Simulation summary

When interstitial N in ZnInGaO4 in R3m is calculated with r2SCAN with HSE06 band edges (remark: a lower state may be missing; a charge may not be stable; the host's gap may be too narrow), the (+/2+) thermodynamic transition level above the valence band edge is 1.07 eV and the (+/2+) thermodynamic transition level below the conduction band edge is 1.95 eV.

We ran HSE06 on the N_O–Hᵢ center in baddeleyite (ZrO₂) (charge +1, spin 1/2, on the O site with 3 Zr at a mean 2.09 Å, about C1 symmetry, nucleus: Zr with 6 O at 2.10 to 2.22 Å, 1 N at 2.22 Å and 1 H at 2.38 Å, 2.22 Å from the atom with the most spin) (remark: this charge is never the stable one; the isotropic part lacks core polarization) and found that its anisotropic component (A∥ − A_iso)/2 of the ⁹¹Zr hyperfine tensor is -1.55 MHz.

We ran PBE0-D3(BJ) on the gas-phase reaction Ta(nPr)Cl4 → TaHCl4 + propene and found that its imaginary frequency of the transition state (absolute value) is 232 cm^-1, its interatomic distance between carbon and hydrogen in the transition state, for the bond that breaks is 1.785 angstrom, its interatomic distance between tantalum and carbon in the transition state, for the bond that breaks is 2.456 angstrom and its d_TS(Ta-H), forming bond is 1.775 angstrom.

When the reaction O-H* + Hf(OiPr)4 → O-Hf(OiPr)3* + iPrOH (first ligand exchange) on hydroxylated monoclinic HfO2(-111), with 2.3 terminal OH and 2.3 bridging OH per nm² (1.31 nm² cell) is calculated with rev-vdW-DF2//r2SCAN+rVV10 (remark: r2SCAN+rVV10 missed its lab check on barriers), the E_a from the adsorbed state is 0.58 eV, the E_TS relative to separated reactants is -2.79 eV, the backward barrier from the adsorbed products is 0.04 eV and the effective energy barrier including the desorption step (largest climb from any state to any later state) is 0.70 eV.

When the breaking of the Si-N bond in a cluster model of SiBN, Si(OH)₃-NHBH₂, by HF with H₃O⁺ participation in the aqueous phase (associative mechanism, 3 additional explicit waters, preformed etchant complex at 1 mol/L) is calculated with PBE0-D3(BJ)/SMD//B3LYP-D4 (remark: this method missed its lab check), the Gibbs free energy of the reactant complex relative to the separated reactants at 25 °C is 22.0 kJ/mol, the ΔG‡(TS1) relative to separated reactants (Si–F formation + 3 H transfers, 25 °C) is 64.4 kJ/mol, the Gibbs free energy at 25 °C of adduct intermediate Int1 referenced to the infinitely separated reactants is 22.0 kJ/mol, the Gibbs free energy of TS2 (2 H transfers) relative to the separated reactants at 25 °C is 62.6 kJ/mol, the ΔG(separated reactants → adduct Int2) at 25 °C is 58.9 kJ/mol and the G(INT3, adduct) − G(separated reactants) at 25 °C is 26.0 kJ/mol.

We ran optB88-vdW//r2SCAN+rVV10 on the reaction [C4H9S]* + HfCp(NMe2)3 → NMe2* + [C4H9S]Hf(C5H5)(NMe2)2 (HfCp(NMe2)3 = (cyclopentadienyl)tris(dimethylamido)hafnium) at a full inhibitor layer of butanethiol (bound by BuSH → C4H9S* + ½ H2; 5.7 per nm²) on pristine Ru(0001) (supercell area of 1.57 nm²) (remark: not checked against measurements; a structure isn't fully relaxed; a surface atom is drawn up, over an unknown barrier; an inhibitor lifts off the surface, over an unknown barrier; from a constrained structure, not a true saddle) and found that its E_TS relative to the separated reactants is 5.30 eV and its activation barrier relative to the adsorbed state is 6.20 eV.

We ran r2SCAN ΔSCF on r2SCAN+rVV10 geometries on an N atom (bonded to 4 Mo of the surface) of adsorbed atomic N on Mo(110)-(2×1) with 0.5 ML of O in threefold hollow sites (adsorption density 0.89 nm⁻²) and found that its BE(N 1s) relative to the Fermi edge with single-line experimental calibration is 396.90 eV.

We ran scalar-relativistic Hartree-Fock on an isolated neutral Ne–Pt atom pair (lowest-energy electronic solution found, vs. two non-interacting atoms) (remark: not checked against measurements; lacks spin-orbit coupling, which matters here) and found that its pair potential V(r) at r = 1.5 Å is 9.022 eV, its pair potential V(r) at r = 1.6 Å is 6.095 eV, its pair potential V(r) at r = 1.8 Å is 2.962 eV, its pair potential V(r) at r = 2 Å is 1.419 eV, its pair potential V(r) at r = 2.2 Å is 0.738 eV and its pair potential V(r) at r = 2.4 Å is 0.411 eV.